formula  symmetry  system  theory  remark  result  measured
NaLi3Be2Te3S  Cm  -  r²SCAN+rVV10  -  formation energy -0.92 eV/atom  -
Na$_{3}$MoO$_{3}$F$_{3}$  R3  -4.5% biaxial strain in the (0001) plane  r²SCAN0  -  computed band gap 6.65 eV  -
Ba2ScBiO6  R-3  +2% biaxial strain in the (0001) plane, other dimensions held  M05-2X  -  computed band gap 6.51 eV  -
Be$_{2}$SSe  I-42d  -  PBEsol  without LO-TO splitting  highest zone-center phonon 636 cm-1  -
TlGaF$_{6}$  R-3  -  HSE06  -  computed band gap 5.00 eV  -
Ca$_{2}$LaTaO$_{6}$  R-3  on the lattice of Sr2LaTaO6  GAM  -  static dielectric constant 87.5  unstrained Ca2LaTaO6 (P21/c): static permittivity 23 (ceramic, at microwave frequency)
Y$_{2}$AsTe  R-3m  on the lattice of Y2PTe  PBEsol  -  resistivity from phonons at 300 K (in the basal plane) 16.10 μΩ cm; resistivity from phonons at 300 K (along c) 31.18 μΩ cm; electron-phonon coupling constant λ 0.261; electrons' mean free path at 300 K 10.19 nm  -
ScCoIr2B2  Cccm  +1% biaxial strain in the (010) plane  r2SCAN  -  density of states within about 0.4 eV of the Fermi level 0.409 states/eV per atom; energy relative to the unstrained cell 3.346 meV/atom; mean in-plane stress, positive in tension 4.429 GPa  -
MoWO$_{4}$  P4/mmm  -  PBEsol+SOC  doubtful: it includes the strain energy of another functional's geometry  energy of mixing from MoO2 and WO2 in the Fm-3m structure 49.56 meV/atom  -
ordered In₀.₂₅Ga₀.₂₅Al₀.₅Sb  P3m1, No. 156  -  PBEsol  -  elastic constant C44 21.00 GPa; Poisson's ratio (Hill average) 0.280; Vickers hardness (empirical estimate) 3.859 GPa; longitudinal speed of sound in a polycrystal 4.103 km/s; transverse speed of sound in a polycrystal 2.268 km/s; elastic Debye temperature 241.3 K  -
InAlGa2As4  I-4  -  PET-OMat-S (machine-learned potential)  -  volume 25.1 Å³/atom  -
LuCuIn$_{3}$  I4mm  -  HSE06  -  computed band gap 0.00 eV  -